Calculated properties

| Formula | System | Functional | Remark | Result |
|---|---|---|---|---|
| gas-phase reaction Mo(CO)5 + C6H5OH → MoH(OC6H5)(CO)5 | second reactant: a molecular model of a phenolic hydroxyl; surface modeled: an oxidised carbon mask, or a resist | ωB97X-D3(BJ) | - | activation entropy at 298 K and 1 bar relative to the separated reactants on the singlet surface -166.8 J/(mol K); ZPE contribution to ΔH‡ relative to the separated reactants on the singlet surface -12.6 kJ mol⁻¹ |
| gas-phase reaction Al(CH3)3 + HOSiH2OSiH2OH → Al(OSiH2OSiH2OH)(CH3)2 + CH4 | path: proton relay through the neighboring OH; second reactant: a molecular model of a pair of neighbouring silanols; surface modeled: silica | ωB97X-D3(BJ) | - | activation entropy at 298 K and 1 bar relative to the separated reactants on the singlet surface -191.2 J/(mol K); ZPE contribution to ΔH‡ relative to the separated reactants on the singlet surface -1.5 kJ mol⁻¹ |
| homogeneous gas reaction in which SiH(CH3)3 and AlH3 swap ligands to yield SiH2(CH3)2 and AlH2(CH3) | - | ωB97X-D3(BJ) | - | activation entropy at 298 K and 1 bar relative to the separated reactants on the singlet surface -146.7 J/(mol K); ZPE contribution to ΔH‡ relative to the separated reactants on the singlet surface 13.2 kJ mol⁻¹ |
| gas-phase reaction Al(CH3)3 + cyclo[NHSiH2NHSiH2] → Al(NHSiH2NHSiH2CH3)(CH3)2 | second reactant: a molecular model of a silazane ring of two Si; surface modeled: silicon nitride | ωB97X-D3(BJ) | a structure keeps a stray imaginary mode | activation entropy at 298 K and 1 bar relative to the separated reactants on the singlet surface -195.4 J/(mol K); ZPE contribution to ΔH‡ relative to the separated reactants on the singlet surface 12.8 kJ mol⁻¹ |
| gas-phase oxidative addition Ru(PhEt) + H2O → RuH(PhEt)(OH) | PhEt: ethylbenzene | ωB97X-D3(BJ) (ωB97X-V for some structures) | - | Δ‡S at 298 K and 1 bar (triplet path, vs. separated reactants) -138.7 J/(mol K); ΔZPVE from separated reactants to the transition state on the triplet PES -4.1 kJ mol⁻¹ |
| gas-phase reaction WCl5 + cyclo[CH2SiH2CH2SiH2] → W(CH2SiH2CH2SiH2Cl)Cl4 | second reactant: a molecular model of a carbosilane ring of two Si; surface modeled: a low-k organosilicate | ωB97X-D3(BJ) (ωB97X-V for some structures) | - | activation entropy at 298 K and 1 bar relative to the separated reactants on the doublet surface -177.8 J/(mol K); vibrational zero-point component of Δ‡H on the doublet PES referenced to the separated reactants 3.8 kJ mol⁻¹ |
| gas-phase protolysis Ir(acac)(CO)2 + HI → IrI(CO)2 + Hacac | Hacac: acetylacetone (enol), acac: acetylacetonate | ωB97X-D3(BJ) | - | activation entropy at 298 K and 1 bar relative to the separated reactants on the singlet surface -146.4 J/(mol K); ZPE contribution to ΔH‡ relative to the separated reactants on the singlet surface 6.0 kJ mol⁻¹ |
| homogeneous gas reaction in which SiH2I2 and AlCl3 swap ligands to yield SiHClI2 and AlHCl2 | - | ωB97X-D3(BJ) | - | activation entropy at 298 K and 1 bar relative to the separated reactants on the singlet surface -177.7 J/(mol K); ZPE contribution to ΔH‡ relative to the separated reactants on the singlet surface 2.6 kJ mol⁻¹ |